First-principles data

TbMgNi [Cmcm, No. 63] / r2SCAN meta-GGA / modulus of elasticity in shear 28.2 GPa / E 73.0 GPa / Poisson's ratio 0.30 / crystal density 6.33 g/cm3 / B 59.1 GPa / universal anisotropy index (5G_V/GR + KV/KR − 6) 1.4
Y₃O₄Br [Cmcm, No. 63] / r2SCAN meta-GGA / modulus of elasticity in shear 39.7 GPa / E 107 GPa / Poisson's ratio 0.34 / crystal density 4.93 g/cm3 / B 112 GPa / universal anisotropy index (5G_V/GR + KV/KR − 6) 2.1
Ni4Ta2O9 [P-3c1] / r2SCAN+U / modulus of elasticity in shear 77.2 GPa / E 204 GPa / Poisson's ratio 0.32 / crystal density 7.73 g/cm3 / B 192 GPa / universal anisotropy index (5G_V/GR + KV/KR − 6) 0.05
Cr₃AlB₄ [Pmmm, No. 47] / r2SCAN meta-GGA / modulus of elasticity in shear 194 GPa / E 451 GPa / Poisson's ratio 0.16 / crystal density 5.38 g/cm3 / B 222 GPa / universal anisotropy index (5G_V/GR + KV/KR − 6) 0.05
Ti2TaP2 [P4/mbm] / r2SCAN meta-GGA / modulus of elasticity in shear 97.3 GPa / E 246 GPa / Poisson's ratio 0.26 / crystal density 7.69 g/cm3 / B 173 GPa / universal anisotropy index (5G_V/GR + KV/KR − 6) 0.16
Ti₄Ru₃Al [Pmmm, No. 47] / r2SCAN meta-GGA / modulus of elasticity in shear 90.9 GPa / E 237 GPa / Poisson's ratio 0.30 / crystal density 7.35 g/cm3 / B 198 GPa / universal anisotropy index (5G_V/GR + KV/KR − 6) 0.49
Mg₃IrIn [P2₁/m, No. 11] / r2SCAN meta-GGA / modulus of elasticity in shear 26.7 GPa / E 71.7 GPa / Poisson's ratio 0.34 / crystal density 6.87 g/cm3 / B 72.2 GPa / universal anisotropy index (5G_V/GR + KV/KR − 6) 1.8
palladium dioxide [P3̄m1, No. 164] / r2SCAN+rVV10 / modulus of elasticity in shear 53.8 GPa / E 133 GPa / Poisson's ratio 0.24 / crystal density 6.89 g/cm3 / B 50.1 GPa / universal anisotropy index (5G_V/GR + KV/KR − 6) 7.2; vs experiment: PdO2 (rutile, P42/mnm): density 7.44 g/cm³ (powder, pycnometric)